DFT results

With PET-OMat-S (machine-learned potential), we obtain for TaCo4Cu (F-43m) (+3% biaxial strain in the (001) plane) an energy relative to the unstrained cell of 16.64 meV/atom and a mean in-plane stress, positive in tension of 7.096 GPa.
With EAM (force field), we obtain for Mo3 Ta1 W1 (#8) (-3.6% biaxial strain in the (001) plane) an energy relative to the unstrained cell of 59.16 meV/atom and a mean in-plane stress, positive in tension of -16.52 GPa.
Calculations on Ti5Al2C3 MAX phase (+1% biaxial strain in the (11-20) plane) with SevenNet-l3i5 (machine-learned potential) yield an energy relative to the unstrained cell of 2.398 meV/atom and a mean in-plane stress, positive in tension of 2.859 GPa.
With r2SCAN, we obtain for Mg1 O3 Zn2 (#119) (+2% biaxial strain in the (110) plane, other dimensions held) an energy relative to the unstrained cell of 8.182 meV/atom and a mean in-plane stress, positive in tension of 5.511 GPa.
Calculations on Rb2 S4 Se1 Te1 (#1) (+1.2% uniaxial strain along [001]) with PET-OMat-S (machine-learned potential) yield an energy relative to the unstrained cell of 0.131 meV/atom and a uniaxial stress, positive in tension of 0.101 GPa.
With PET-MAD-S 1.6 (machine-learned potential), we obtain for K2NiF4-type Ba2ZrO4 (+1% uniaxial strain along [001]) an energy relative to the unstrained cell of 0.835 meV/atom and a uniaxial stress, positive in tension of 1.565 GPa.
Calculations on Cd1 Hg3 Te4 (#121) (-1% biaxial strain in the (100) plane) with r²SCAN+rVV10 yield an energy relative to the unstrained cell of 0.769 meV/atom and a mean in-plane stress, positive in tension of -0.365 GPa.
Calculations on NbW2AgAl5 (C2) (+1% biaxial strain in the (100) plane, other dimensions held) with MACE-MPA-0 (machine-learned potential) yield an energy relative to the unstrained cell of 3.003 meV/atom and a mean in-plane stress, positive in tension of 2.944 GPa.
With SevenNet-l3i5 (machine-learned potential), we obtain for strontium pyrotantalate (#36) (+1.5% uniaxial strain along [010], other dimensions held) an energy relative to the unstrained cell of 1.750 meV/atom and a uniaxial stress, positive in tension of 2.675 GPa.
With PET-OMat-S (machine-learned potential), we obtain for a nanosheet of Cd1 Se1 Sn1 Te1 (-1% biaxial strain in its plane) an energy relative to the unstrained cell of 0.745 meV/atom and a mean in-plane stress, positive in tension of -0.293 N/m.
With PET-OMat-S (machine-learned potential), we obtain for Ca1 O8 Rb2 Se2 (#166) (-2.25% biaxial strain in the (0001) plane) an energy relative to the unstrained cell of 4.386 meV/atom and a mean in-plane stress, positive in tension of -1.993 GPa.
With PBEsol, we obtain for Al2TiO5 (Pnnm) (+3% biaxial strain in the (010) plane) (remark: doubtful: two programs disagree under PBEsol) an energy relative to the unstrained cell of 16.58 meV/atom.